Calculated properties

According to LDA, palmierite-type O<sub>8</sub>P<sub>2</sub>Sr<sub>3</sub> (+0.8% biaxial strain in the (0001) plane) has a computed band gap of 5.65 eV.